Simulation summary

Within AM05, LaCaPtAl (R3m, rhombohedral) (remark: doubtful) is found to have an average band velocity magnitude at E_F of 2.013 10⁵ m/s.

ZrW2Mo2C5 (P3m1) (on the lattice of TaW2Mo2C5) was studied in r2SCAN meta-GGA, where its average nearest-neighbor distance equals 2.180 Å and its average Zr-site bond length (6 nearest neighbors) equals 2.328 Å.

Within DFT (PBEsol), TiNiSi (F-43m) (remark: doubtful) is found to have an ε_∞ (isotropic average) of 21.31 and a direction-averaged n(0) of 4.617.

Within r2SCAN meta-GGA, VBiO5 (C2/c, monoclinic) (-0.75% (001) biaxial strain) is found to have a static relative permittivity of 12.7.

Ta2V3W (R-3m) was studied in r2SCAN meta-GGA, where its intrinsic resistivity at 300 K equals 13.2 μΩ-cm.

IrRhP2S2 (P21, monoclinic) was studied in SCAN (remark: doubtful: it includes the strain energy of another functional's geometry), where its enthalpy of formation equals -0.89 eV atom⁻¹.

Within DFT (PBEsol), LiFe2IO6 (R3, rhombohedral) (remark: without LO-TO splitting) is found to have a top zone-centre optical mode of 604 cm-1.

Ag2Cu3In (P-62m) was studied in DFT-LDA, where its mean atomic volume equals 14.2 Å³ per atom.

Within r2SCAN meta-GGA, AuZn2AlTe4 (I-42m, tetragonal) is found to have a density of 6.132 g cm⁻³, an average nearest-neighbor distance of 2.652 Å, a length of lattice vector a of 6.188 Å, a cell length c of 12.24 Å and an average Au-site bond length (4 nearest neighbors) of 2.735 Å.

Ti2Nb4Ni5Ru (I4mm, tetragonal) was studied in PET-OMat-S (machine-learned potential), where its mean atomic volume equals 14.4 Å³ per atom.

Within HSE03, Mo4GeC2Sb (P-6m2, hexagonal) is found to have a calculated E_gap of 0.00 eV.

Within HSE06 hybrid DFT, Hf3Ge3N8 (R-3m, rhombohedral) (+1.5% (11-20) biaxial strain) is found to have a calculated min. direct gap of 2.608 eV.

Within HSE12s, tricalcium dibismuthide (P-3m1, trigonal) (remark: doubtful: it relaxed to a cell whose proportions differ from the given one's by over 8%) is found to have a mean atomic volume of 36.0 Å³ per atom.

Within GLLB-SC, CaSn2Te3 (P-3m1) is found to have a calculated min. direct gap of 1.113 eV.

SrGa2S2Se2 (Cccm, orthorhombic) was studied in HSE12, where its electron band mass equals 0.42 m_e.

Within r2SCAN meta-GGA, BaSrMgTe3 (Cmcm, orthorhombic) (in the unit cell of BaCaMgTe3) is found to have a lowest ω_opt(Γ) (< 0 if imaginary) of 23.34 cm-1, an ε_∞ (isotropic average) of 5.782 and a direction-averaged n(0) of 2.405.

Within r²SCAN+D4, CdZn4Se2Te3 (R3m, rhombohedral) is found to have an enthalpy of formation of -0.61 eV atom⁻¹.

Within r2SCAN meta-GGA, Ru5Pt3 (P-6m2, hexagonal) is found to have a D(E) averaged from about 0.2 eV below to about 0.2 eV above E_F of 1.067 states/eV per atom.

Within HSE12s, Ca2AuAg (P4/mmm, tetragonal) is found to have a calculated E_gap of 0.00 eV.

TiNbC (R-3m) was studied in rev-vdW-DF2, where its D(E) averaged from about 0.2 eV below to about 0.2 eV above E_F equals 0.692 states/eV per atom.

Au2AsPS8 (C2, monoclinic) was studied in r²SCAN+D3(BJ), where its electron band mass equals 0.96 m_e.

Within HSE06 hybrid DFT, Tl2SBr2Cl4 (I4/mmm, tetragonal) is found to have a calculated E_gap of 2.50 eV.

Mg3Y2Sc (P4/mmm, tetragonal) was studied in r2SCAN meta-GGA, where its C33 equals 62.97 GPa, its C44 equals 49.33 GPa and its ν (Hill average) equals 0.247.

AlB2-type niobium diboride (P6/mmm, hexagonal) was studied in OFR2, where its mean atomic volume equals 9.2 Å³ per atom.